Simulation summary

bare Cu(111) as against amorphous HfO₂ with 6.7 × 10¹⁴ OH/cm², initial uptake of (cyclopentadienyl)tris(dimethylamido)hafnium after the inhibitor pyrrole (100 Pa; a layer with a one-molecule gap in each cell wherever it stays), precursor at 10 Pa | transition-state theory on optB88-vdW//r2SCAN+rVV10 (no better than guessing on published processes) (remark: r2SCAN+rVV10 missed its lab check on sticking probabilities; first steps on ideal surfaces, not a film's selectivity; one patch of a glass that a learned potential made; this approach missed its lab check on selectivity; uptake on Cu(111) is rough; uptake on HfO2 is rough) | orders of magnitude by which uptake on Cu(111) is faster than on HfO₂ at 150 °C: -0.1